DFT results

a-InGaZnO4 (cooling rate 3 K/ps), 24 Ga atoms, pristine, quenched model 8 / HSE06 on r2SCAN geometries (remark: such values missed their lab check; a learned potential made the glass) / all-site mean magnitude of C_Q (eQV_zz/h) for ⁷¹Ga: 15.2 MHz / average absolute ⁷¹Ga NQCC (C_Q) across the 16 sites bonded to 4 O atoms: 16.4 MHz / average absolute ⁷¹Ga NQCC (C_Q) across the 7 sites bonded to 5 O atoms: 12.8 MHz